DFT results

PbSiAs2 (P3m1)
functional: AM05+SOC
DOS within ~0.2 eV of EF: 0.348 states/eV per atom
⟨vF⟩: 6.216 10⁵ m/s

MoTaP2Cl2 (P-6m2)
functional: vdW-DF
DOS within ~0.2 eV of EF: 0.708 states/eV per atom